compound & system & functional & remark & binding energy Eb of the gallium 2p3/2 level with respect to the vacuum level of the surface without adsorbates (calibrated to one measured line) [eV] \\
\hline
bare GaN(10-10) & surface Ga atom (bonded to 3 N, and to O of the adsorbate; 0.1 Å above the adsorbate-free surface's top heavy atom) beside reacted iPrOH (split into C3H7O (on Ga) and H (on N)), coverage 1.01 per nm² & r2SCAN ΔSCF on r2SCAN+rVV10 geometries & its lab check passed, but had no case like this; its calibration, in a metal, may not carry over; other products may be lower & 1121.72 \\
hydroxylated β-Ga2O3(010), with 5.8 terminal OH and 5.8 bridging OH per nm² & surface Ga atom (bonded to 4 O, and to 2 O of the adsorbate; 1.9 Å below the adsorbate-free surface's top heavy atom) beside the adsorbed product of the step OH* + HCOOH → O2CH* + H2O, coverage 0.73 per nm² & r2SCAN ΔSCF on r2SCAN+rVV10 geometries & its lab check passed, but had no case like this; its calibration, in a metal, may not carry over; the product may have lower forms & 1122.66 \\